DFT results

formula  symmetry  system  method  remark  result
thermal ALD cycle MoI4/purge/O2/purge/H2/purge for Mo growth on Mo(110)  -  doses: 10 Pa for 2 s then 100 Pa for 10 s then 100 Pa for 10 s, with 5 s purges  a mean-field microkinetic model on rev-vdW-DF2 (worse than guessing on published processes)  this model missed its lab check; saturation is unsure, as dense layers rebuild the surface; no growth of Mo, with solid MoO2 favoured; that may be false, as this functional puts deposition too far uphill  net Mo gain per ALD cycle at a substrate temperature of 100 °C 0.00 atoms/nm²; net Mo gain per ALD cycle at a substrate temperature of 200 °C 0.00 atoms/nm²; net Mo gain per ALD cycle at a substrate temperature of 300 °C 0.00 atoms/nm²
Y3Ir  Pnma  r2SCAN structure, axes c < a < b  HSE06 + Boltzmann transport with a constant relaxation time  the same calculation in r2SCAN missed its lab check on Hall coefficients for a constant mean free path; a component's sign depends on the scattering that is assumed  initial slope dρ_H/dB of the ordinary Hall resistivity for B ∥ a at 295 K (negative if electron-like) 5.64 ×10⁻¹⁰ m³/C; ordinary low-field Hall coefficient RH for B ∥ b at 295 K (negative for electrons) 0.249 ×10⁻¹⁰ m³/C; low-field ordinary Hall coeff. (295 K, B ∥ c, n-type negative) 17.8 ×10⁻¹⁰ m³/C; ordinary Hall coefficient R0 in the weak-field limit at 295 K, averaged over directions (negative for electron-like carriers) 7.89 ×10⁻¹⁰ m³/C
an isolated pair of neutral Ag and Bi atoms  -  lowest electronic state found, relative to the separate atoms  scalar-relativistic PBE0  not checked against measurements; lacks spin-orbit coupling, which matters here  V(r = 1.2 Å) 142.1 eV; V(r = 1.3 Å) 92.10 eV; V(r = 1.4 Å) 59.62 eV; V(r = 1.5 Å) 38.25 eV; V(r = 1.6 Å) 24.35 eV; V(r = 1.8 Å) 9.282 eV
abstraction MoF6(g) + SiCl3(g) → MoF5(g) + SiCl3F(g)  -  -  r²SCAN-D4//ωB97X-D3(BJ)  the same calculation in ωB97M-V missed its lab check on transition metals' reaction enthalpies  reaction enthalpy ΔHr (298 K) -214.8 kJ/mol
monoclinic zirconium dioxide  -  F_O-F_i complex, charge state 0, at the O site coordinated by 3 Zr at 2.05–2.16 Å  r²SCAN  such values missed their lab check  initial-state chemical shift of the O 1s binding energy with respect to the defect-free host, averaged over 2 atoms located 3.3 Å from the center of the defect -0.08 eV; O 1s XPS binding energy shift from the pristine host (initial-state approximation, one atom 3.5 Å away from the defect center) -0.09 eV; O 1s XPS binding energy shift from the pristine host (initial-state approximation, one atom 3.7 Å away from the defect center) 0.05 eV; O 1s XPS binding energy shift from the pristine host (initial-state approximation, one atom 4.5 Å away from the defect center) 0.17 eV
chlorinated (-111)-oriented slab of monoclinic HfO2 with 9.2 × 10¹⁴ chlorine atoms per cm²  -  reaction Hf(HCOO)4* → Hf vacancy + Hf(HCOO)4(g) at a top Hf atom (originally bonded to 4 O and 3 Cl), 1.31 nm² surface cell  rev-vdW-DF2//r²SCAN+rVV10  not checked against measurements; includes the strain of a crowded layer; may include a rearrangement of the surface  ΔE_des of the etch product 3.53 eV
uncovered Cu(111) compared with a SiOCH surrogate, methylated amorphous SiO2 carrying 2.8 Si-bound CH3 and 1.4 OH per nm²  -  initial uptake of SiH2I2 after the inhibitor aniline (100 Pa; a layer with a one-molecule gap in each cell wherever it stays), precursor pressure of 10 Pa  transition-state theory on optB88-vdW//r²SCAN+rVV10 (no better than guessing on published processes)  r2SCAN+rVV10 missed its lab check on sticking probabilities; first steps on ideal surfaces, not a film's selectivity; one patch of a glass that a learned potential made; the slab may have a lower form; this approach missed its lab check on selectivity; uptake on SiOCH is rough  log10 of the uptake rate ratio of Cu(111) to SiOCH at 250 °C 8.3; log10 of the uptake rate ratio of Cu(111) to SiOCH at 400 °C 7.7; log10 of the uptake rate ratio of Cu(111) to SiOCH at 550 °C 7.3
Si44N62H26 model of a-SiN:H with 20% hydrogen content  -  reaction Si-H + HBr → Si-Br + H2 of one molecule with one Si-H bond, 3 typical bonds, averaged  r²SCAN on r²SCAN+rVV10 geometries  the same calculation in r2SCAN+rVV10 missed its lab check on reaction energies; the glass is a bond-switching model; many such bonds gave no path  reaction energy (relative to the gas-phase molecule and pristine glass, by-product in the gas phase, negative if exothermic) 0.31 eV
atomic Zn adsorbed on Ir(111) precovered with 15.5 Zn per nm²  -  1.03 nm² cell  RPBE//rev-vdW-DF2  the same calculation in rev-vdW-DF2 missed its lab check on clean surfaces  adsorption energy ΔE_ads (exothermic negative) -0.01 eV; E_ads − E_ads(clean surface), positive if weaker 1.25 eV
free pair of neutral gallium and cesium atoms  -  most stable electronic state found within the spin-unrestricted approach  scalar-relativistic r²SCAN  spin-contaminated, so the true ground state's may differ  excess of α over β electrons at an interatomic distance of 0.35 Å 0.00; excess of α over β electrons at an interatomic distance of 0.4 Å 0.00
Al(CH3)2* + Ti(CH3)Cl3* -> Al(CH3)2Cl* + Ti(CH3)Cl2* on γ-TiAl(110) with Al termination  -  -  optB88-vdW//rev-vdW-DF2  this method puts whole depositions too far uphill  reaction energy for separately adsorbed reactants and products 0.11 eV
H_O (one H on an O site) in amorphous In-Ga-Zn oxide with In:Ga:Zn = 2:1:1  -  H attached to both In (1.92 Å) and Zn (1.92 Å), 2.45 Å from the closest O, charge state q = +1  r²SCAN  a learned potential made the glass; this method's wavenumbers just missed their lab check  ω_max of H (harmonic) 1333 cm^-1; Bader net charge on hydrogen -0.50 e